At the r2SCAN level, TiVSi4 (space group P6422) shows an enthalpy of formation of -0.48 eV per atom. According to r2SCAN, La2PtO5 (space group #15) has an enthalpy of formation of -2.57 eV per atom. At the r2SCAN level, BaScCo3 (space group #129) shows an enthalpy of formation of 0.07 eV per atom. According to r2SCAN, LiMgPO4 (space group Pnma) has an enthalpy of formation of -2.77 eV per atom. At the r2SCAN level, K2TaNb3O11 (space group #1) shows an enthalpy of formation of -2.85 eV per atom. At the r2SCAN level, SrV4Si2 (space group #65) shows an enthalpy of formation of -0.14 eV per atom. At the r2SCAN level, Sc2Mn3Co (space group #194) (without spin polarization) shows an enthalpy of formation of 0.09 eV per atom. At the r2SCAN level, Zr3CoZn (space group #36) shows an enthalpy of formation of -0.24 eV per atom. According to r2SCAN, NaAgCuAuS2 (space group C2/m) has an enthalpy of formation of -0.49 eV per atom. At the r²SCAN+rVV10 level, Y4As2Se3 (space group #9) shows an enthalpy of formation of -2.00 eV per atom. At the r2SCAN level, Hf2O3 (space group #115) shows an enthalpy of formation of -3.32 eV per atom. At the r2SCAN level, HfTcSb (space group #139) shows an enthalpy of formation of -0.48 eV per atom. At the r2SCAN level, Ba2WO3N (space group #71) shows an enthalpy of formation of -2.32 eV per atom. At the r²SCAN+rVV10 level, InBrF2 (space group Cmcm) shows an enthalpy of formation of -2.16 eV per atom. According to r²SCAN+rVV10, NaScGeS4 (space group Pnma) has an enthalpy of formation of -1.29 eV per atom. According to r2SCAN, Ag2IrWO6 (space group #2) has an enthalpy of formation of -1.20 eV per atom. At the r2SCAN level, W7Ge3 (space group #11) shows an enthalpy of formation of 0.09 eV per atom. At the r2SCAN level, SrMoC (space group #35) shows an enthalpy of formation of 0.00 eV per atom. At the r²SCAN+rVV10 level, AgC2Sb (space group #1) shows an enthalpy of formation of 0.04 eV per atom. At the r2SCAN level, HfNbFe4 (space group #216) shows an enthalpy of formation of -0.13 eV per atom. At the r2SCAN level, Zr7B8N3 (space group #164) shows an enthalpy of formation of -1.34 eV per atom. According to r2SCAN, TcFe2P (space group #82) has an enthalpy of formation of -0.29 eV per atom. At the r2SCAN level, Zn4CO (space group #4) shows an enthalpy of formation of -0.45 eV per atom. According to r²SCAN+U, Co2MnSiO6 (space group #63) has an enthalpy of formation of -1.96 eV per atom. At the HSEsol level, NaMgSb (space group #129) shows an enthalpy of formation of -0.62 eV per atom. At the r²SCAN+rVV10 level, SnVO3F (space group #14) shows an enthalpy of formation of -2.46 eV per atom. At the r2SCAN level, La6VN (space group #11) shows an enthalpy of formation of -0.40 eV per atom. At the r²SCAN+rVV10 level, Ag4Se (space group P-1) shows an enthalpy of formation of 0.01 eV per atom. According to r2SCAN, FeGe (space group #216) (without spin polarization) has an enthalpy of formation of 1.17 eV per atom. According to r²SCAN+rVV10, ordered Rb0.5K0.5S (space group #189) has an enthalpy of formation of -1.11 eV per atom. At the HSE06 level, Ni3CoO4 (space group Cmmm) shows an enthalpy of formation of -1.47 eV per atom. At the r²SCAN+rVV10 level, MgAlSb (space group P3m1) shows an enthalpy of formation of -0.26 eV per atom.